Simulation summary

With DFT (r2SCAN), we obtain for Fe_Ni (site 2 of 3) in Ni7W (space group P-6m2) (substituted fraction x = 1/21) (remark: doubtful: it includes the strain energy of another functional's geometry) an energy of substitution of 0.19 eV.

With DFT (r2SCAN), we obtain for Fe substituting for Ru in RuCo2Ni (space group P-6m2) (1 in 9) a unit-cell edge length a of 2.552 Å, a lattice parameter c of 8.176 Å, an average bond length at the dopant site (12 nearest neighbors) of 2.549 Å and a lattice volume change on a per-atom basis of -0.729 %.

With vdW-DF3-opt2, we obtain for antiperovskite La3InO (space group Pm-3m) an average DOS within approximately ±0.4 eV of the Fermi level of 0.688 states/eV per atom.

With DFT-PBEsol, we obtain for MoPt2Ag (space group P4/mmm) a ΔHf of -0.25 eV atom⁻¹.

With hybrid DFT (HSE06), we obtain for Ti_Cu× in CuTi6Zn (space group P4/mmm) (vs. pure elements, 32 atoms/cell) (remark: doubtful: it includes the strain energy of another functional's geometry) an E_f of -0.04 eV.

With SevenNet-0 (machine-learned potential), we obtain for V substituting for Ti (6-fold site) in Ti3Fe4P4 (space group Immm) (1 in 9) an energy of substitution of 1.04 eV.

Calculations on MoPdRh7 (space group Imm2) with optB88-vdW (remark: doubtful: it includes the strain energy of another functional's geometry) yield a mixing energy relative to MoPd8 and MoRh8 in the I4/mmm structure of 13.75 meV atom⁻¹.

Calculations on an isolated sheet of Re2SSeTe2 (space group P-1) (1-layer) with HISS yield a theoretical band gap of 1.78 eV.

With DFT-PBEsol, we obtain for the (110) surface of Sr4AuGa (space group P4/mmm) (10.9 Å film) an average DOS within approximately ±0.2 eV of the Fermi level of 0.968 states/eV per atom.

Calculations on Cu2Rb2S4Zr (space group P-1) with DFT (r2SCAN) yield a unit-cell edge length a of 3.834 Å, a b lattice parameter of 7.269 Å and a lattice parameter c of 7.735 Å.

Calculations on Nb_Ti in MgPt6Ti (space group P4/mmm) (substituted fraction x = 1/4) with SOGGA yield an average DOS within approximately ±0.4 eV of the Fermi level of 0.533 states/eV per atom.

Calculations on Ag6CuPt7 (space group Amm2) with DFT-PBEsol (remark: doubtful) yield an average DOS within approximately ±0.4 eV of the Fermi level of 0.720 states/eV per atom.